DFT results

marcasite iron ditelluride, bromine on the tellurium site
functional: r²SCAN with HSE06 band edges
unpaired electron count at charge +1: 0.00
unpaired electron count at charge 0: 1
unpaired electron count at charge -1: 0.00